Computed values

1. Ba2ZnH6 (Fm-3m), gap: own, wavelength: 589, thickness: 500: r2SCAN with independent particles and LDA's gap, where absorption reaches 1 per μm (remark: by direct transitions alone, 0.26 eV above the indirect gap) photon energy at which absorption reaches 1 per μm 1.65 eV
2. Zr2N2IBr (Pmm2, orthorhombic): r2SCAN+D4 mean electron effective mass 0.50 electron masses
3. YRuSbO (P4/nmm, tetragonal): DFT (r2SCAN) net magnetic moment 0.00 μB per atom
4. brannerite-type magnesium metavanadate: hybrid DFT (HSE06) theoretical band gap 4.15 eV